When ZnPSe2S (C2/m, monoclinic) (element: Zn) is calculated with HSE06, the average binding energy of interstitial Zn is 0.93 eV, the average zinc insertion voltage is 0.46 V, the relative volume change on filling with zinc is 21.2 %, the energy of the Zn-filled structure relative to competing phases is 140 meV atom⁻¹ and the computed band gap after filling with zinc is 2.59 eV.